Simulation summary

DD-RSH-CAM gives a neutral Sn-site vacancy (VSn) in Ca$_6$Sn$_2$O [Fm$\bar{3}$m] (36-atom simulation cell) (remark: doubtful) a computed largest energy gap near the Fermi level of 0.254 eV and a net spin magnetization integrated over the cell of 2 Bohr magnetons.
GGA-PBEsol gives Pt substituting for Ir in NaPbIrH6 [F-43m] (1 in 4) a computed largest energy gap near the Fermi level of 1.602 eV and a computed gap between the highest occupied and lowest unoccupied levels of 0.000 eV.